{"compound": "Sb2S3", "system": "nanosheet", "method": "DFT (LDA)", "electron effective mass m* [m₀]": 0.19}
{"compound": "MgPbO3", "space_group": "R3c, rhombohedral", "method": "PBE+U", "electron effective mass m* [m₀]": 0.28}
{"compound": "SnGe3Si2N8", "space_group": "Pm, monoclinic", "system": "+4.5% shear strain between [001] and [010]", "method": "DFT-PBE", "electron effective mass m* [m₀]": 0.32}
{"compound": "ZrO2", "space_group": "P42/nmc, tetragonal", "method": "DFT-PBEsol", "electron effective mass m* [m₀]": 0.76}